First-principles data

| crystal | symmetry | method | result |
|---|---|---|---|
| MnCeSi2 | Cmcm | r²SCAN | average interband ε₂ between 800 and 2500 nm 35 |
| ordered CaAu2Ga0.5Al1.5 | P-4m2 | r²SCAN | Re(ε) at 633 nm -12; imaginary permittivity ε″ at 633 nm 16 |
| MoTa4Ba3O15 | P4/mbm | HSE06 | maximum absolute local magnetic moment on Mo (atomic-sphere integration) 1.07 μB |
| CeLiP4O12 | C2/c | r2SCAN+U | elastic constant C44 36.8 GPa; elastic constant C55 27.9 GPa; elastic constant C66 24.3 GPa; elastic constant C15 9.1 GPa; elastic constant C25 4.2 GPa; elastic constant C35 16.7 GPa |
| MnRb2BrCl5 | I4mm | r2SCAN+U+rVV10 | mean Rb Bader volume 26.2 Å³; mean Mn Bader volume 8.5 Å³; mean Br Bader volume 32.7 Å³; mean Cl Bader volume 29.2 Å³ |
| TiNa2F6 | P321 | r²SCAN | enthalpy of formation -3.47 eV per atom |
| OsAcSiH | P4/nmm | r²SCAN | enthalpy of formation -0.70 eV per atom |
| PdSc3N | Cmcm | r²SCAN | magnetic moment 0.14 μ_B/atom |
| PtBa4SeBr2 | P2/m | r2SCAN+rVV10 | Ba 5p orbital occupancy per atom 6.0; barium 5p band centre (filled states only, Fermi level at zero) -14.63 eV; Pt 5d orbital occupancy per atom 9.5; platinum 5d band centre (filled states only, Fermi level at zero) -3.11 eV; Se 4p orbital occupancy per atom 5.4; selenium 4p band centre (filled states only, Fermi level at zero) -3.79 eV |
| Ga6Ag | P4/mmm | r²SCAN | unscreened Drude ħω_p 8.46 eV; minimum Drude plasma frequency over polarization directions 7.57 eV; lowest plasmon frequency 13.57 eV; plasmonic FOM (−Re ε/Im ε) at 633 nm 0.88; solar energy absorption of an opaque layer 18 %; visible light transmission (VLT) through a 10 nm film 8 % |
| Ti3C2N | Immm | r²SCAN | resistivity–mean free path product along the worst axis 12.3 ×10⁻¹⁶ Ω m² |
| AuPdSr6Ba2 | Fm-3m | r²SCAN | wavelength of the reflectance dip 460 nm; reflectivity at the bottom of the spectral dip 42 % |